Crystal; Space group; Case; Functional; Remark; WF [eV]; observed
orthorhombic ordered NbAs₀.₅P₀.₅ (010) surface; Imm2, orthorhombic; 6.8 Å thick; DFT-PBE; -; 4.67; -
hexagonal YAuGe (11-20) surface; P6₃mc, hexagonal; 9.0 Å thick; DFT-PBE; -; 3.84; -
monoclinic FePTe₃; C2/m, monoclinic; sheet, 2 ML; rVV10; doubtful; 4.82; -
B11 TiAg (110) surface; P4/nmm, tetragonal; 8.1 Å thick; DFT-PBE; -; 3.95; -
h-tungsten trioxide (11-20) surface; P6/mmm, hexagonal; 12.4 Å thick; DFT-PBEsol; -; 6.24; WO3 (P21/c): work function = 6.8 eV (photoemission spectroscopy)
tetragonal RuNiGaAl (110) surface; P4mm, tetragonal; 6.3 Å thick; DFT-PBE; -; 4.74; -
cubic NaPtInPb (110) surface; F-43m, cubic; 7.3 Å thick; DFT-PBEsol; -; 3.17; -
orthorhombic TaW₂ (001) surface; Fmmm, orthorhombic; 20.2 Å thick; DFT (LDA); -; 5.05; -
hexagonal TaSiC₂ (10-10) surface; P6₃mc, hexagonal; 11.1 Å thick; DFT-PBE; -; 4.67; -
trigonal HfSeTe; P3m1, trigonal; sheet, 3 ML; PBE+D3(BJ); doubtful; 4.74; -
β-manganese dioxide (100) surface; -; 11.1 Å thick; DFT-PBEsol; not the ground state; 6.91; MnO2 (β, P42/mnm): work function = 5.38 eV (pyrolytic, high vacuum after heat treatment)
hexagonal ZrN (zirconium nitride); P6₃/mmc, hexagonal; (10-10) surface plane, 5.5 Å thick; DFT-PBE; -; 3.80; ZrN (Fm-3m): work function = 3.9 eV
trigonal TiS₂ (titanium disulfide); P-3m1, trigonal; sheet, 3 ML; DFT (LDA); -; 6.09; -
tetragonal NbTe₄ (niobium tetratelluride); P4/mcc, tetragonal; (110) surface plane, 9.4 Å thick; DFT-PBE; -; 4.11; -
orthorhombic NiAl₅ (100) surface; Cmmm, orthorhombic; 3.9 Å thick; revPBE; -; 4.00; -
CoB (cobalt monoboride); -; (010) film, thickness: approx. 11 Å; DFT-PBE; -; 4.80; -
vulcanite (copper monotelluride); -; sheet, 2 ML; PBEsol+D3(BJ); -; 4.40; -
LaYAl6; P-6m2; (11-20) surface, 6.4 Å film; DFT-PBEsol; -; 3.61; -
tetragonal NaAlGe (100) surface; P4/nmm, tetragonal; 10.4 Å thick; DFT-PBEsol; -; 3.53; -
cubic FeIr₃ (111) surface; Pm-3m, cubic; 6.5 Å thick; DFT-PBE; doubtful; 5.27; -
hexagonal LiHg₃ (0001) surface; P6₃/mmc, hexagonal; 9.6 Å thick; DFT (r2SCAN); -; 3.87; -
Zr₈S₁₂Te₃Se; -; sheet; DFT-PBEsol; doubtful; 5.21; -
Te (tellurium); -; (0001) film, thickness ~12 Å, Se replacing the outermost Te atoms; DFT-PBEsol; doubtful; 5.84; -
InGa3Se4; -; Ge substituting for In in a sheet, 1 in 4; DFT (r2SCAN); doubtful: a missing or small moment may come from starting with too little spin, or none; 4.06; -